Simulation summary

Compound & Symmetry & System & Method & Remark & Result & measured \\
\hline
wurtzite gallium(III) nitride & - & magnesium-vacancy pair (MgGa–VN), charge +1, spin 1/2, about Cs symmetry, nucleus: Ga with 4 N at 1.93 to 1.98 Å, 3.06 Å from the atom with the most spin, mean of 2 alike, the higher in isotropic coupling's size of 2 such & HSE06 & this charge is never the stable one; rough, as it's sensitive to the k-mesh; the isotropic part lacks core polarization & ⁶⁹Ga principal hyperfine coupling constant (smallest in magnitude) 23.0 MHz; intermediate-magnitude principal value of the ⁶⁹Ga hyperfine tensor 23.3 MHz; gallium-69 hyperfine parameter along the principal axis of strongest coupling 28.1 MHz & - \\
monoclinic HfO2 & P21/c & C on O's site next to C on O's site, charge -1, spin 1/2, on the O site with 4 Hf at a mean 2.20 Å and the O site with 3 Hf at a mean 2.08 Å, about C1 symmetry, nucleus: C with 1 C at 1.47 Å and 3 Hf at 2.14 to 2.23 Å, part of the defect and with the most spin & r2SCAN on HSE06 geometries & - & spin density integrated over the atom's Voronoi cell 0.408 electrons & - \\
Ca-deficient perovskite CaTiO3 with 1 Ca-site vacancy and 1 Ca-site Ti per 8 f.u. & - & lowest arrangement found, stress-free, space group Pmm2, pseudocubic axes a ≤ b ≤ c, single domain at 0 K and fixed strain & r2SCAN+rVV10 with PBEsol's Born charges and ε∞ & this method missed its lab check; the cell is polar, so this may be a frozen ferroelectric's response; r2SCAN+rVV10 overestimates undoped CaTiO3's permittivity & avg. static dielectric constant κ 81.5; static εr (E ∥ a) 107; static permittivity εb 108; c-axis static κ 28.9 & - \\
gaseous MoCp2(OH)2⁻ & - & quartet, rearranged, anion of: bis(cyclopentadienyl)dihydroxomolybdenum & ωB97X-D3(BJ) & a ground state's spin is unsure & minimum Mo-C distance 2.343 Å; minimum Mo-O distance 2.012 Å & - \\
H-terminated Si(001)-(2×1) except at the reaction site & - & reaction SiH2CH3* + H* → SiH2* + CH4(g) (elimination from an adsorbed fragment; the group's CH3 leaves with the other site's H) at the two atoms of one dimer (Si-SiH2CH3 and Si-H), periodic surface cell, 2.36 nm² & r2SCAN+rVV10 & the path's product lies well above the lowest & zero-point vibrational contribution to the energy of reaction to the separated products -0.02 eV & - \\
InGaZnO4 & P2/m & Li on Zn's site next to N on O's site, Ga and Zn ordered in rows, charge -1, spin 1/2, on the O site with 2 Ga and 2 Zn at a mean 2.03 Å, about Cs symmetry, nucleus: O with 1 Zn at 2.05 Å and 3 In at 2.15 Å, 2.9 Å from the atom with the most spin & r2SCAN on HSE06 geometries & - & e²qQ/h for ¹⁷O 0.83 MHz; spin density integrated over the atom's Voronoi cell 0.020 electrons & - \\
HfCp2Cl2 adsorbed on bare Ru(0001) & - & non-dissociative adsorption, θ = 0.99 nm⁻² & r2SCAN+rVV10 & this method missed its lab check; at best metastable, as a reacted form is lower in r2SCAN+rVV10 & energy of adsorption, negative when adsorption is favorable -2.13 eV & - \\
CoSi & P213 & (310) surface, outer planes as cut: Si/Co/Co/Si at depths of 0.0/0.1/0.2/0.3 Å & r2SCAN+rVV10//rev-vdW-DF2 & not checked against measurements & workfunction 4.69 eV & CoSi (P213): work function = 4.87 eV (polycrystal) \\
ceria (cerium dioxide) & Fm-3m & chromium interstitial defect (Cr_i) & DD-RSH-CAM & a lower state may be missing; this method missed its lab check on levels & ZPL (e⁻ capture at q = +4) 3.83 eV; E_rel (e⁻ capture at q = +4) 1.30 eV; average phonon energy for electron capture in charge state +4 70 meV; lower limit on the Huang–Rhys factor for electron capture by a center of charge +4 18.5; classical barrier for electron capture by multiphonon emission at a center of charge +4 1.23 eV; free-to-bound emission peak (radiative electron capture, initial q = +4) 2.53 eV & - \\
AlHCl2* → AlHCl* + Cl* on the Al-terminated Al3Ta(110) surface & - & - & rev-vdW-DF2 & - & aluminum-chlorine distance in the activated complex (bond being broken) 3.33 Å; magnitude of the TS imaginary frequency with the slab atoms held fixed 56 cm-1; q_Bader(ads) at the TS -1.23 e; ZPE correction to Ea,fwd -0.02 eV & - \\
dissociation of adsorbed Ta(HI)(NH) to adsorbed Ta(NH) and HI on N-terminated ε-TaN(10-11) & - & - & harmonic transition-state theory on r2SCAN+rVV10//rev-vdW-DF2 & the same calculation in rev-vdW-DF2 missed its lab check on barriers & log10 of the forward rate constant in s⁻¹ at 200 °C 4.9; log10 of the forward rate constant in s⁻¹ at 300 °C 6.3; log10 of the forward rate constant in s⁻¹ at 400 °C 7.4; log₁₀(k_−1/s⁻¹), reverse step, per site with θ = 1 for each reacting adsorbate, T = 300 °C 4.7 & - \\
hexagonal gallium(III) phosphide & P63mc & slip by 1/3[-1-123] on (11-22), interlayer distance across the slip plane: 1.23 Å & r²SCAN & - & magnitude of the slip displacement vector 7.412 Å & - \\
the aqueous cleavage of the Ge-H bond of GeH(SiH3)F-H (a cluster model of SiGe) by HF & - & 3 further explicit waters, etchant at 1 mol/L, an alternative to the lowest path found, direct path with no adduct & ωB97M-V/SMD//B3LYP-D4 & this method missed its lab check; ωB97M-V's barriers for Ge and SiGe are far above those from measured etch rates & Gibbs energy of activation at 25 °C taken as the largest increase from the reactants or any preceding minimum 126.3 kJ/mol & - \\
orthorhombic Zn4Pd4La3 & Immm & structure optimized with r2SCAN, axes chosen so that c > b > a & LAK + Boltzmann transport with a constant mean free path & not checked against measurements & Δρ⊥/ρ0 (orbital, averaged over three axes, Bλ = 100 T·nm) 3.6 %; Δρ⊥/ρ0 (orbital, averaged over three axes, Bλ = 1000 T·nm) 78 %; longitudinal orbital magnetoresistance Δρ/ρ at Bℓ = 100 T nm, averaged over three axes 1.7 %; longitudinal orbital magnetoresistance Δρ/ρ at Bℓ = 1000 T nm, averaged over three axes 23 % & - \\
a-SiO2 with CH3 bonded to surface Si at 4.1 groups/nm² & - & O atom (in OH; bonded to H, and to C of the surface; accepting an H bond from O, donating an H bond to O) of reacted H2O2 (split into OH (on Si) and CH4O (with CH3 from the slab, with no bond to the surface)), coverage 0.69 × 10¹⁴ cm⁻² & r2SCAN ΔSCF on r2SCAN+rVV10 geometries & its lab check passed, but had no case like this; one small patch, and a learned potential made the glass; other products may be lower & O 1s core ionization energy (relative to the vacuum level of the surface with no adsorbate, calibrated using one experimental peak) 538.17 eV; O 1s core-level shift with respect to the substrate line 0.83 eV; O 1s CLS in the initial-state approximation, relative to the substrate peak 0.10 eV; O 1s XPS shift due to final-state effects, measured from the substrate's own peak 0.73 eV & - \\
cubic AuCu3 & Pm-3m & slip by 1/2[1-10] on (111), interlayer gap 2.19 Å at the cut, equibiaxial compressive strain of 2% within the slip plane & LDA on r2SCAN geometries & not checked against measurements & γ_usf with in-plane atomic positions held fixed and relaxation along the plane normal 516 mJ/m²; generalized stacking fault energy (GSFE) at the end of the slip path, relaxed only normal to the fault plane 135 mJ/m² & - \\